Computed values

* VSbO$_5$ in P4/nmm: evGW0@r2SCAN computed band gap 4.24 eV
* CoRuAu$_2$ in I$\bar{4}$m2: LDA (VWN) computed band gap 0.00 eV
* Sc$_2$GaAl in Fm$\bar{3}$m: DFT-r2SCAN computed band gap 0.00 eV
* IrRh in Pmmn: r2SCAN+rVV10 computed band gap 0.00 eV
* CsRbInGaO4 in I-4, at 3 GPa: DFT-PBEsol computed band gap 2.42 eV
* Fe$_3$Co$_4$Ge in P4/mmm, at 2 GPa: DFT-HSE06 computed band gap 0.00 eV
* CdZnGe$_2$Bi$_4$ in I$\bar{4}$, -3% biaxial strain in the (001) plane: DFT-HSE06 computed band gap 0.00 eV
* KAuTe$_2$ in P4/mbm, on the lattice of KAuSe2: M08-SO computed band gap 2.24 eV